rigid-ion Morse (force field) gives BaSr2Ti3O9 (P-3m1) ((11-20) in-plane biaxial strain of +1%) an energy difference ΔE with respect to the unstrained lattice of 2.631 meV per atom and a mean in-plane stress (negative in compression) of 3.369 GPa.
PET-OMat-S (machine-learned potential) predicts that ordered Ge0.125Si0.875 (Amm2) has a lowest zone-centre optic mode frequency (negative when imaginary) of 89.65 cm⁻¹.
PET-OMat-S (machine-learned potential) predicts that PtNi3SiGe3 (Pm) ((001) in-plane biaxial strain of -0.8%) has a mean atomic volume of 14 Å^3/atom.
AM05 predicts that ordered Si0.25Ge0.75 (P-6m2) (+2% uniaxial deformation along [1-100]) has a mean atomic volume of 23 Å^3/atom.
HSE06@PBE predicts that W3MoSe6Te2 (P3m1) ((0001) in-plane biaxial strain of +0.75%) has a computed direct band gap of 1.667 eV.
rev-vdW-DF2 predicts that ordered W0.5Mo0.5Te2 (P-6m2) ((0001) in-plane biaxial strain of -1.6%) has an out-of-plane strain normal to (0001) of 0.815 %.
r²SCAN gives CaCo2O4 (Cmcm) a mean atomic volume of 9 Å^3/atom.
PBE+U predicts that MnVCrO4 (C2/c) has a maximum local spin moment of 4.570 μB.